Computed values

reaction MoHCp(CO)3* + O* → MoH(cyclo[CCHCHCHCH])(CO)3* + OH* on Mo(110) by harmonic transition-state theory on optB88-vdW//rev-vdW-DF2 (remark: the same calculation in rev-vdW-DF2 missed its lab check on barriers; an adsorbate's ring lies on the surface, and has nearly left its metal; a much lower path may exist) -> common logarithm of the rate constant of the back reaction in s⁻¹ per site, at 300 °C and unit coverages -3.6
reaction SiH2I2* → SiHI2* + H* on Ni-terminated δ-Ni2Si(100) (axes b < a < c) precovered with 5.7 CO per nm², 1.05 nm² cell by harmonic transition-state theory on optB88-vdW//rev-vdW-DF2 (remark: the same calculation in rev-vdW-DF2 missed its lab check on clean surfaces' barriers; the layer rearranges into a higher form than its reference, and a lower one may exist; no saddle was found on the path) -> common logarithm of the rate constant of the back reaction in s⁻¹ per site, at 300 °C and unit coverages 11.3, log10 of the reactive sticking probability at 300 °C, assuming no blocking by the layer 0.0
reaction Rh(EtCp)(cod)* → Rh(cyclo[C(CHCH3)CHCHCHCH])(cod)* + H* on Rh(211), cod: 1,5-cyclooctadiene by harmonic transition-state theory on rev-vdW-DF2 (remark: this method missed its lab check on barriers; a bond is so stretched that an adsorbate may be little more than its pieces; an adsorbate's ring lies on the surface, and has nearly left its metal) -> common logarithm of the rate constant of the back reaction in s⁻¹ per site, at 300 °C and unit coverages -2.2